Task: estimate the PET-MAD-S 1.6 (machine-learned potential) result for LuIn2 in P6/mmm.
Answer: volume per atom 24.0 A^3/atom

Q: What does r²SCAN+D3(BJ) give for Kr in Im-3m (at 2 GPa)?
A: The volume per atom is 36.3 A^3/atom.

Task: estimate the r²SCAN+rVV10 result for Hf3NNb in Pm-3m.
Answer: ΔEf -0.86 eV atom⁻¹

Q: What does LDA give for C6H7NS3 in P21/m (remark: doubtful: it includes the strain energy of another functional's geometry)?
A: The ΔEf is -0.04 eV atom⁻¹.